Calculated properties

## Cr4GaTe4Se4 (F-43m)
DFT-PBEsol results
ΔEf: -0.35 eV atom⁻¹

## TiIrSi (Pnma)
r2SCAN+SOC results
ΔEf: -1.06 eV atom⁻¹

## TaMo3Ir2Co2 (Fmm2)
PET-OMat-S (machine-learned potential) results
ΔEf: -0.19 eV atom⁻¹

## TaTiN (P4/nmm)
DFT-PBEsol results
ΔEf: -0.92 eV atom⁻¹

## MoWIr4Cd2 (P4/mmm)
DFT-PBEsol results
ΔEf: -0.15 eV atom⁻¹

## TaNi5 (P4/mmm)
DFT-r2SCAN results
ΔEf: -0.05 eV atom⁻¹

## Hf2MnCo3 (R-3m)
PET-OMat-S (machine-learned potential) results
ΔEf: -0.37 eV atom⁻¹

## BaCaAg4Ge2S8 (P222)
PET-OMAD-S (machine-learned potential) results
ΔEf: -0.75 eV atom⁻¹

## BaLuTe2H (P4/mmm)
DFT-HSE06 results
ΔEf: -1.41 eV atom⁻¹

## mercury sulfide (P3m1)
MACE-MPA-0 (machine-learned potential) results
ΔEf: -0.14 eV atom⁻¹
measured: HgS (red, P3121): formation enthalpy -13.9 kcal/mol (298 K)

## CaScPd2As2 (P-3m1)
RPA@r2SCAN results
remark: doubtful: it includes the strain energy of another functional's geometry
ΔEf: -1.03 eV atom⁻¹

## Cu7Al (I4/mmm)
DFT-r2SCAN results
ΔEf: -0.10 eV atom⁻¹

## Mg3Pb4S3Se4 (R3m)
DFT-r2SCAN results
ΔEf: -0.99 eV atom⁻¹

## sodium thiophosphate (Pmn2_1)
DFT (LDA) results
remark: doubtful: it includes the strain energy of another functional's geometry
ΔEf: -0.90 eV atom⁻¹

## RuPt4Zn (P4/mmm)
PET-OMat-S (machine-learned potential) results
ΔEf: -0.20 eV atom⁻¹

## Cs2CuAuC4 (P4/mmm)
DFT (LDA) results
ΔEf: 0.47 eV atom⁻¹

## La2PtNi3 (R-3m)
DFT-r2SCAN results
ΔEf: -0.52 eV atom⁻¹

## C6H6I2N2O (P-1)
r2SCAN+D3(BJ) results
ΔEf: -0.25 eV atom⁻¹

## BaCu2Sb2 (P4/nmm)
r2SCAN+D3(BJ) results
remark: doubtful: it includes the strain energy of another functional's geometry
ΔEf: -0.55 eV atom⁻¹

## Ca2PtO4 (Cmmm)
MACE-MPA-0 (machine-learned potential) results
ΔEf: -2.19 eV atom⁻¹

## NbNi2CoAl2 (Pmma)
DFT-r2SCAN results
ΔEf: -0.42 eV atom⁻¹

## Ba5Se4Te (I4/m)
PET-OMat-S (machine-learned potential) results
ΔEf: -1.99 eV atom⁻¹

## CdRhCo2C (P4/mmm)
DFT-PBEsol results
ΔEf: 0.04 eV atom⁻¹

## Hf5SSe9 (P3m1)
r2SCAN+D3(BJ) results
ΔEf: -1.59 eV atom⁻¹